{"compound": "Re", "space_group": "P63/mmc", "system": "Bi diffusing by the vacancy mechanism, substitutional on the Re site, paired with V_Re", "method": "r2SCAN meta-GGA", "remark": "not checked against measurements", "migration barrier in all three dimensions [eV]": 2.07, "peak energy of the highest impurity–vacancy exchange step, measured from the most strongly bound impurity–vacancy pair [eV]": 0.78, "solute–vacancy binding enthalpy at 0 K (positive when the pair is bound) [eV]": 0.84}
{"compound": "diffusion of the Ni vacancy along the coincidence interface of Pnma NiSi(010) with Ta-terminated WC-type TaN(0001)", "system": "lattices matched 5:19 by surface cells, in-plane rotation 7.4°, TaN lattice strained to fit by 3.5% and -3%", "method": "r2SCAN meta-GGA", "remark": "this method missed its lab check; an idealized interface", "migration barrier along [100] [eV]": 1.63, "migration barrier along [00-1] [eV]": 1.63, "lowest-direction migration energy relative to bulk [eV]": -0.48, "migration barrier in the easiest direction minus the bulk's, plus the segregation energy [eV]": -1.58}
{"compound": "IrSi", "space_group": "Pnma", "system": "interstitial Na (Na_i) diffusion, lattice parameters b < a < c", "method": "optB86b-vdW on r2SCAN geometries", "remark": "not checked against measurements", "migration energy along [010] [eV]": 1.77, "migration barrier in all three dimensions [eV]": 2.13, "dissolution energy of Na at the rate-limiting saddle point (reference: bulk sodium) [eV]": 4.78, "energy of the true interstitial relative to the lowest-energy configuration, in which it occupies a host site [eV]": 1.23, "interstitial migration energy Em along a path that never takes a substitutional site [eV]": 0.89}
{"compound": "ZrB2", "space_group": "P6/mmm", "system": "Na migration by the interstitial mechanism", "method": "PBEsol on r2SCAN geometries", "remark": "not checked against measurements", "migration barrier within the (001) plane [eV]": 0.76, "migration barrier in all three dimensions [eV]": 2.03}
{"compound": "TaN", "space_group": "P-62m", "system": "Al migration by the interstitial mechanism", "method": "r2SCAN meta-GGA", "remark": "not checked against measurements; a lower path may be missing", "migration energy along [001] [eV]": 2.00, "migration barrier in all three dimensions [eV]": 2.36}
{"compound": "RuSi", "space_group": "Pm-3m", "system": "Au migration by the vacancy mechanism, on Si's site, paired with a vacancy of Si", "method": "r2SCAN meta-GGA", "remark": "not checked against measurements; activation energies built on it missed their lab check", "migration barrier in all three dimensions [eV]": 2.23, "peak energy of the highest impurity–vacancy exchange step, measured from the most strongly bound impurity–vacancy pair [eV]": 2.23}
{"compound": "diffusion of the pair of substitutional Mo and a vacancy on Al sites along the (112)[1-10] symmetric tilt grain boundary in θ-CuAl2", "method": "DFT (PBEsol)", "remark": "not checked against measurements; the defect's lowest form includes an antisite, and might come apart; a path might leave an antisite behind; a lower path may exist", "migration barrier along [1-10] [eV]": 2.08, "migration barrier along [11-1] [eV]": 2.08, "lowest-direction migration energy relative to bulk [eV]": 0.77, "migration barrier in the easiest direction minus the bulk's, plus the segregation energy [eV]": -0.47}
{"compound": "Mo3Si", "space_group": "Pm-3n", "system": "interstitial Ir (Ir_i) diffusion", "method": "RPBE on r2SCAN geometries", "remark": "not checked against measurements", "migration barrier in all three dimensions [eV]": 1.44, "dissolution energy of Ir at the rate-limiting saddle point (reference: bulk iridium) [eV]": 6.72}
{"compound": "TiRu", "space_group": "Pm-3m", "system": "Cr diffusing by the vacancy mechanism, substitutional on the Ti site, paired with V_Ti", "method": "PBEsol on r2SCAN geometries", "remark": "not checked against measurements; an upper bound; activation energies built on it missed their lab check", "migration barrier in all three dimensions [eV]": 2.76, "peak energy of the highest impurity–vacancy exchange step, measured from the most strongly bound impurity–vacancy pair [eV]": 2.76}
{"compound": "AlRu", "space_group": "Pm-3m", "system": "W diffusing by the vacancy mechanism, starting from W_Ru + V_Ru, lowest-energy pair with W moved to the Al site", "method": "optB86b-vdW on r2SCAN geometries", "remark": "not checked against measurements; an upper bound; activation energies built on it missed their lab check", "migration barrier in all three dimensions [eV]": 2.61, "peak energy of the highest impurity–vacancy exchange step, measured from the most strongly bound impurity–vacancy pair [eV]": 2.28}
{"compound": "diffusion of the pair of substitutional B and a vacancy on Si sites along the (011) twin boundary in MnP-type NiSi", "method": "RPBE", "remark": "not checked against measurements", "migration barrier along [100] [eV]": 1.04, "migration barrier along [01-1] [eV]": 0.91, "lowest-direction migration energy relative to bulk [eV]": 0.14, "migration barrier in the easiest direction minus the bulk's, plus the segregation energy [eV]": -0.27}
{"compound": "diffusion of the interstitial H along the coincidence interface of B20 CoSi(001) with Ti-terminated TiN(111)", "system": "lattices matched 6:15 by surface cells, in-plane rotation 0°, TiN lattice strained to fit by 1.5% and -2.4%", "method": "r2SCAN meta-GGA", "remark": "this method missed its lab check; an idealized interface; the host has moments that may be an artifact; not relaxed in its magnetic state; r2SCAN probably overstates its magnetism; the interface was relaxed in a higher electronic state", "migration barrier along [100] [eV]": 0.87, "migration barrier along [010] [eV]": 0.94, "lowest-direction migration energy relative to bulk [eV]": -0.08, "migration barrier in the easiest direction minus the bulk's, plus the segregation energy [eV]": -1.27}
{"compound": "NbC", "space_group": "Fm-3m", "system": "In diffusing by the vacancy mechanism, substitutional on the Nb site, paired with V_Nb", "method": "r2SCAN meta-GGA", "remark": "not checked against measurements; an upper bound; activation energies built on it missed their lab check", "migration barrier in all three dimensions [eV]": 3.96, "peak energy of the highest impurity–vacancy exchange step, measured from the most strongly bound impurity–vacancy pair [eV]": 1.47}
{"compound": "diffusion of the pair of substitutional Sb and a vacancy on Si sites in bulk tetragonal WSi2", "method": "RPBE", "remark": "the same calculation in r2SCAN missed its lab check", "energy barrier for migration [eV]": 0.98}
{"compound": "AlMo3", "space_group": "Pm-3n", "system": "Cd diffusing by the vacancy mechanism, substitutional on the Mo site, paired with V_Mo", "method": "r2SCAN meta-GGA", "remark": "not checked against measurements; an upper bound; activation energies built on it missed their lab check", "migration energy along [010] [eV]": 4.00, "upper bound on the 3D migration barrier [eV]": 4.41, "peak energy of the highest impurity–vacancy exchange step, measured from the most strongly bound impurity–vacancy pair [eV]": 2.59}
{"compound": "TiSi2", "space_group": "Cmcm", "system": "Rh diffusing by the vacancy mechanism, substituting for Si, with an Si vacancy partner, cell setting a < c < b", "method": "PBEsol on r2SCAN geometries", "remark": "not checked against measurements; activation energies built on it missed their lab check", "migration barrier within the (010) plane [eV]": 1.16, "upper bound on the 3D migration barrier [eV]": 2.50, "peak energy of the highest impurity–vacancy exchange step, measured from the most strongly bound impurity–vacancy pair [eV]": 1.16}
{"compound": "diffusion of the pair of substitutional Cu and a vacancy on Co sites in bulk fluorite CoSi2", "method": "r2SCAN meta-GGA", "remark": "not checked against measurements", "energy barrier for migration [eV]": 2.81}
{"compound": "niobium vacancy on Si-terminated C40 NbSi2(10-12)", "system": "bulk-truncated surface, most stable termination", "method": "DFT (PBEsol)", "remark": "the same calculation in r2SCAN missed its lab check on pure metals' adatoms; a lower path may exist; may depend on the cell's size; may include the magnetism of the slab's underside; this ideal face wouldn't be stable in equilibrium", "migration barrier along [010] [eV]": 3.68, "activation energy for diffusion along [010] (formation + migration), stoichiometric crystal at 300 °C [eV]": 5.07, "migration energy barrier transverse to [010] [eV]": 3.57, "ΔEf + ΔEm for diffusive transport perpendicular to [010], stoichiometric crystal at 300 °C [eV]": 4.96}
{"compound": "Al3Ni2", "space_group": "P-3m1", "system": "Re diffusing by the vacancy mechanism, substitutional on the Al site, paired with V_Al", "method": "RPBE on r2SCAN geometries", "remark": "not checked against measurements; activation energies built on it missed their lab check", "migration barrier within the (001) plane [eV]": 1.33, "upper bound on the 3D migration barrier [eV]": 1.60, "peak energy of the highest impurity–vacancy exchange step, measured from the most strongly bound impurity–vacancy pair [eV]": 1.33}
{"compound": "cubic Y2O3", "system": "vacancy-assisted diffusion of substitutional F on O sites, path: the lowest for long-range travel, charge +3", "method": "DFT (PBEsol)", "remark": "the pair may not be bound; not checked against measurements", "diffusion energy barrier [eV]": 1.08}
{"compound": "TaTiN2", "space_group": "I41/amd", "system": "interstitial Nb (Nb_i) diffusion, alloy with an ordered atomic arrangement", "method": "r2SCAN meta-GGA", "remark": "not checked against measurements", "migration barrier in all three dimensions [eV]": 2.15, "dissolution energy of Nb at the rate-limiting saddle point (reference: bulk niobium) [eV]": 10.10, "energy of the true interstitial relative to the lowest-energy configuration, in which it occupies a host site [eV]": 0.66, "interstitial migration energy Em along a path that never takes a substitutional site [eV]": 1.49}
{"compound": "Ti", "space_group": "P63/mmc", "system": "Ni diffusing by the vacancy mechanism, substitutional on the Ti site, paired with V_Ti", "method": "optB86b-vdW on r2SCAN geometries", "remark": "not checked against measurements; a lower path may be missing", "migration barrier within the (001) plane [eV]": 0.76, "peak energy of the highest impurity–vacancy exchange step, measured from the most strongly bound impurity–vacancy pair [eV]": 0.76}
{"compound": "interstitial B diffusion along the Σ3 (112)[1-10] symmetric tilt boundary of CsCl-type RhAl", "method": "r2SCAN meta-GGA", "remark": "not checked against measurements", "migration barrier along [1-10] [eV]": 1.39, "migration barrier along [11-1] [eV]": 1.68, "lowest-direction migration energy relative to bulk [eV]": 0.75, "migration barrier in the easiest direction minus the bulk's, plus the segregation energy [eV]": -1.47}
{"compound": "Zr", "space_group": "P63/mmc", "system": "Os diffusing by the vacancy mechanism, substitutional on the Zr site, paired with V_Zr", "method": "RPBE on r2SCAN geometries", "remark": "not checked against measurements", "migration barrier within the (001) plane [eV]": 1.00, "upper bound on the 3D migration barrier [eV]": 1.19, "peak energy of the highest impurity–vacancy exchange step, measured from the most strongly bound impurity–vacancy pair [eV]": 1.00, "solute–vacancy binding enthalpy at 0 K (positive when the pair is bound) [eV]": 0.27}